Computed values

crystal; space group; functional; result
Ti2FeIr9; P4/mmm; r2SCAN; "ħω_p 4.98 eV; √⟨v_F²⟩ 4.25 ×10⁵ m/s; product of electrical resistivity ρ and carrier mean free path λ 9.52 ×10⁻¹⁶ Ω m²; minimum unscreened plasma frequency 4.34 eV; ωp,max 5.28 eV; electrical resistivity times electron mean free path (ρ·λ) for transport along the best axis 8.55 ×10⁻¹⁶ Ω m²"
CsTaN2 (cesium tantalum nitride); I-42d, tetragonal; r2SCAN; "electron density-of-states effective mass 0.77 m₀; effective density of states for electrons at T = 300 K 1.7e+19 cm⁻³; splitting between the lowest and second-lowest conduction bands 0.14 eV; effective mass of holes 0.76 m₀; m*_DOS,h 2.0 m₀; valence band effective density of states Nv at 300 K 7.2e+19 cm⁻³"